Computed values

amorphous oxide of In and Zn in the atomic ratio 2:1, O atom (neighbours In at 2.06 Å (which has 6 O), In at 2.09 Å (6 O), In at 2.12 Å (6 O); 3.69 Å from the defect) at an O vacancy holding one H (charge -1; as H on metal; the missing O was bonded to 2 In and 2 Zn; nearest metals Zn at 2.1 Å, Zn at 2.2 Å, In at 2.5 Å, In at 2.5 Å and In at 3.2 Å) by HSE06 on r2SCAN geometries (remark: such values missed their lab check; a learned potential made the glass; the structure isn't a minimum in HSE06; it may ionize in a larger cell; metals trap two of the electrons, and in HSE06 such forms are almost never as stable as charge +1; includes a lasting rearrangement of the glass) -> ¹⁷O quadrupole coupling C_Q (eQV_zz/h) 3.69 MHz, asymmetry parameter η of the electric field gradient tensor 0.83
monoclinic HfO2 (P2_1/c), C_O–Ti_Hf pair, charge -2, on the O site with 4 Hf at 2.14 to 2.25 Å, atom: C with 1 Ti at 1.91 Å and 3 Hf at 2.17 to 2.21 Å, part of the defect by HSE06 ΔSCF on r2SCAN geometries (remark: such values missed their lab check) -> C 1s XPS chemical shift vs. interstitial C (q = +4) -11.99 eV
hexagonal GeO2, P_Ge–Y_Ge pair, q = 0, point group C1 by r²SCAN -> average P–O bond length over 2 bonds to the defect P 1.517 Å, total spin moment m_spin 0 μB
amorphous In2O3, O atom (bonded to 4 In at 2.09 to 2.34 Å), defect-free, quenched sample 7 by r²SCAN (remark: such values missed their lab check; a learned potential made the glass) -> ¹⁷O quadrupole coupling C_Q (eQV_zz/h) -2.09 MHz, asymmetry parameter η of the electric field gradient tensor 0.85
H(ads) as an atomic adsorbate on Al-terminated NiAl(100) by optB88-vdW//rev-vdW-DF2 (remark: the same calculation in rev-vdW-DF2 missed its lab check) -> E_f [reference species: H2(g)] -0.56 eV
cubic Ni (Fm-3m), isolated [100] nanowire with a diameter of 1 nm, made, 26 atoms per period by PBEsol (remark: not checked against measurements) -> per-atom excess energy E_exc vs. bulk (0 K) 0.745 eV atom⁻¹, excess energy per unit nominal surface area at 0 K 2.87 J/m²
cubic TaC (Fm-3m), Ar interstitial migration, resting state: Ar_C + kicked-out C by PBEsol on rescaled r2SCAN geometries (remark: not checked against measurements; the small cell strains the interstitial, raising its energy; the small cell strains the saddle, raising its energy; a lower path may have been missed) -> migration barrier for 3D diffusion without ZPE correction 3.40 eV, migration energy E_m for three-dimensional diffusion including r2SCAN ZPE 3.40 eV
tetragonal (P42/nmc) ZrO2 with Y on 3.12% of the cation sites, Gd on 3.12% of the cation sites and compensating vacancies on 1.56% of the O sites, stress-free, one quasi-random Zr30YGdO63 cell by r2SCAN+rVV10 (remark: this method missed its lab check) -> ΔE relative to the polar Pca2_1 phase -2.0 meV per formula unit
Si0.5Ge0.5(100)-(2×1), with one H on each dimer atom, etch step H(g) → H (on its neighbour Si), with the surface's Ge-Si parted (the first reaction of H• near the Ge-Si dimer bond of (*Si)2(*SiH)GeH), near the site: one Si atom starts bonded to H at 1.49, Ge at 2.38, Ge at 2.39, Ge at 2.44 Å, 1.22 nm² cell by r2SCAN+rVV10 (remark: this method missed its lab check on barriers; another bond may react more easily; no saddle was found; one random arrangement of the alloy; semilocal DFT tends to lower or remove radicals' barriers) -> ΔE‡ relative to the initial state 0.00 eV
4H-SiC, Ru_Si defect, 4H polytype, charge +1, spin 1/2, on the hexagonal site of Si, about C1 symmetry, nucleus: Si with 4 C at 1.87 to 1.91 Å, 3.11 Å from the atom with the most spin by r2SCAN on HSE06 geometries (remark: sensitive to the k-mesh) -> N↑ − N↓ in the atom's Voronoi cell 0.012 electrons
the reaction Si3H8* → SiH3SiH2SiH2* + H* on Ni/Si-terminated NiSi(111) precovered with 2.6 PF3 per nm², 1.16 nm² cell by optB88-vdW//rev-vdW-DF2 (remark: the same calculation in rev-vdW-DF2 missed its lab check on clean surfaces' barriers; an adsorbed state may be short-lived) -> activation barrier relative to the adsorbed reactant 0.36 eV
dissociation of adsorbed MoOBr into adsorbed MoBr and O on Mo/Si-terminated tetragonal MoSi2(110) by r2SCAN+rVV10//rev-vdW-DF2 (remark: the same calculation in rev-vdW-DF2 missed its lab check; the saddle has no imaginary mode on a rigid slab) -> activation barrier relative to the adsorbed reactant 1.39 eV
an extra Zn atom in hydrogenated amorphous silicon, with 10% H, Fermi level at mid-gap by PBEsol on r2SCAN geometries (remark: not checked against measurements; a learned potential made the glass; no lower charge was tried) -> energetically favoured charge state 0.00 e
P vacancy near the pseudomorphic In0.5Ga0.5As/InP(001) interface, 2.3 Å from interface 1 on the InP side, site with 4 In neighbors by HSE06 (remark: one site in one model) -> net spin moment of the cell at charge +2 1 μB, shortest distance between In atoms on opposite sides of the vacancy, charge state +2 4.47 Å, Hirshfeld spin on the main spin-bearing atom, In, q = +2 0.25 μB
rutile SnO2 (P4_2/mnm), Nb_Sn–Zn_Sn pair, charge 0, spin 1/2, about Cs symmetry, nucleus: O with 2 Sn at 2.14 to 2.17 Å and 1 Zn at 2.27 Å, with the most spin by DD-PBE0 on HSE06 geometries -> isotropic part of the ¹⁷O hyperfine tensor -50.8 MHz, anisotropic ¹⁷O hyperfine coupling constant b (A∥ = a + 2b) -133 MHz, ¹⁷O C_Q -14.0 MHz, N↑ − N↓ in the atom's Voronoi cell 0.919 electrons
diffusion of the interstitial O along the coincidence interface of Si-terminated CoSi2(111) with two sheets of graphene, surface cell ratio 3:7, relative rotation 10.9°, residual graphene strain 0.1% / 0.1% by RPBE+D4 (remark: the same calculation in r2SCAN missed its lab check; an idealized interface) -> migration barrier along [-101] 0.48 eV, migration barrier along [1-21] 0.48 eV, lowest-direction migration energy relative to bulk -0.40 eV, migration barrier in the easiest direction minus the bulk's, plus the segregation energy -2.23 eV
wurtzite GaN (P63mc), Mn on Ga's site next to Si on Ga's site, charge 0, Cs symmetry, local vibrational mode: the 5th highest of 8, mostly of atoms other than the defect's Si, in a phonon gap by r²SCAN -> squared amplitude of the normalised mass-weighted eigenvector on one N atom at a distance of 1.74 Å from the defect Si 0.57, squared amplitude of the normalised mass-weighted eigenvector on one N atom at a distance of 1.79 Å from the defect Si 0.15, fraction of the mode's kinetic energy on an N atom 1.78 Å from the defect's Si (larger fraction of 2 such atoms) 0.06, fraction of the mode's kinetic energy on an N atom 1.78 Å from the defect's Si (smaller fraction of 2 such atoms) 0.04, mode KE fraction on one nearby Mn 0.03
rhombohedral LaAlO3 (R-3c), Ni_Al defect, total magnetization (μB): 1 for q = 0, 2 for q = -1 by r²SCAN -> ΔQ (0/-1) 1.99 amu^½ Å, largest shift in atomic position between the relaxed 0 and -1 charge states 0.12 Å
breaking of the Si-O bond in a cluster model of SiO2, Si(OH)2F-OSiH3, on reaction with HF2⁻ in the aqueous phase, +1 explicit H2O, [etchant] = 1 M, associative route by PBE0-D3(BJ)/SMD//B3LYP-D4 (remark: this method missed its lab check; the change with temperature is unreliable; with so few waters the barrier may be far off) -> log10 of the pseudo-first-order Eyring rate constant per bond in s⁻¹ at 80 °C and 1 mol/L etchant 6.0
Si_C near the 4H-SiC(0001)/Al2O3 interface, distance 5.8 Å into the 4H-SiC layer from interface 2, 4H-SiC C-face (000-1) / Al2O3, site with 4 bonds to Si by HSE06 (remark: one site in one model; this method missed its lab check) -> thermodynamic charge-state transition energy (+1/0) measured from the valence band top of 4H-SiC 0.32 eV, +1/0 transition level below the CBM of 4H-SiC 2.81 eV, thermodynamic transition level ε(+1/0) relative to the valence band maximum of amorphous Al2O3 2.89 eV, (+1/0) charge transition level below the CBM of amorphous Al2O3 2.55 eV
substitutional fluorine impurity (F_O) in amorphous In-Ga-Zn-O of composition In:Ga:Zn = 1:1:2 by DD-PBE0 (remark: a learned potential made the glass; not checked against measurements) -> standard deviation over sites of the Fermi level, counted upwards from the conduction band minimum, at which the ion takes two electrons and parts into a neutral O vacancy and a distant ion (charge +1) 0.22 eV
hydroxylated α-cristobalite SiO2(101) (single silanols, 4.9 OH/nm²), band of the Si-O stretch of OH bonded to Si (mixed with the bend of OH bonded to Si; motion of the slab's own bonds; the higher in wavenumber of 2 such; one mode per cell) at the reacting site before the step O-MoOCl3* + H2S → O-MoOCl2(SH)* + HCl (earlier: MoOCl4 binds at O-H and loses Cl as HCl), supercell cross-section 1.6 nm² by r2SCAN+rVV10 (remark: such values missed their lab check in r2SCAN+rVV10) -> vibrational frequency in the harmonic approximation 941 cm-1
an extra Sb atom in organosilicate glass (SiCOH) with one methyl group to three Si, charge 0, mean over cells' lowest sites by r²SCAN (remark: this method missed its lab check; the glass is a bond-switching model) -> shortest interatomic distance from Sb 2.17 Å
CoAl (Pm-3m), Br trapped at a vacancy of Al by r²SCAN (remark: not checked against measurements; run without spin, though r2SCAN would give the crystal moments; the small cell strains the interstitial, raising its energy) -> log10 of the vacancy-to-host-atom ratio at which half of the bromine is trapped at 100 °C -103.1, log10 of the vacancy-to-host-atom ratio at which half of the bromine is trapped at 400 °C -57.4, log10 of the vacancy-to-host-atom ratio at which half of the bromine is trapped at 800 °C -36.3